DD-RSH-CAM run on argyrodite Cu₈SiSe₆ (space group Pmn2₁, orthorhombic), point defect P_Si (remark: By its imaginary polar vibration the perfect crystal would distort at 0 K, and these numbers are for the undistorted form) finished: donor level (+1/0) above E_v = 1.42 eV, donor level (+1/0) below E_c = 0.16 eV